{"formula": "α-Nb2C", "sg": "#62", "case": "germanium-for-carbon substitution, sublattice concentration 1/8", "xc": "v2-sregTM", "density of states N(E) averaged over approximately E_F ± 0.4 eV [states/eV per atom]": 0.503}
{"formula": "Zr2S3", "sg": "#163", "case": "neutral zirconium vacancy (site 1 of 3), 40-atom simulation cell", "xc": "hybrid DFT (HSE06)", "density of states N(E) averaged over approximately E_F ± 0.4 eV [states/eV per atom]": 0.278}
{"formula": "(100) Ba6Mg2In surface", "sg": "#69", "case": "thickness t = 12.1 Å", "xc": "DFT (r2SCAN)", "work function [eV]": 2.5}
{"formula": "MgZnGaAl2", "sg": "I4mm", "case": "Pb substituting for Mg, 1 in 5", "xc": "r²SCAN+SOC", "ΔE_sub [eV]": 0.8}